Pt6TeSe5 (R32) by PET-MAD-S 1.6 (machine-learned potential) (remark: doubtful: the cell and its end members may not have kept one structure) => ΔE_mix vs. P63/mmc PtTe and P63/mmc PtSe -8.809 meV/atom